DFT results

Crystal	Space group	Case	Theory	Calculated bandgap [eV]
Sn$_{4}$SbAs$_{2}$	P1, triclinic	-	DFT-HSE06	0.00
NiAgIr6	P4/mmm	on the lattice of PtAgIr6	DFT-HSE06	0.00
C16Co3CrNO14	P21/m	at 4 GPa	DFT-HSE06	2.88
Pb$_{4}$Zn$_{2}$S$_{3}$Se$_{3}$	C2/m, monoclinic	-	DFT-HSE06	0.69
Ta2TiMo9	Immm	-	HSEsol	0.00
LiH2I	P21/m	-	revPBE0	6.67
C5H8S3	C2/c	-	HSE06+D3	3.35
CaNi$_{2}$Sb$_{2}$	I4/mmm, tetragonal	-	DFT-HSE06	0.00